Simulation summary

Formula  Case  Functional  Remark  Initial-state Zn 1s core-level shift (CLS) from the mean Zn binding energy in the defect-free film [eV]  Initial-state ΔBE(Zn 1s) vs. the same atom without the defect [eV]
amorphous InGaZnO4  Zn atom (neighbours O at 1.90, 1.96 and 2.10 Å; H at 1.72 Å; nearest metal Zn at 2.94 Å; 1.72 Å from the defect) at an O vacancy holding one H (charge -1; as H on metal; the missing O was bonded to 3 In and 1 Zn; nearest metals In at 2.1 Å, Zn at 2.3 Å, In at 2.5 Å, In at 2.8 Å and Ga at 3.0 Å)  DFT (r2SCAN)  not checked against measurements; a learned potential made the glass; it may ionize in a larger cell; metals trap two of the electrons, and in HSE06 such forms are almost never as stable as charge +1; includes a lasting rearrangement of the glass; without the cell's charged background, about 0.2 eV higher per unit of positive charge; with the core hole its sign may differ  0.67  0.69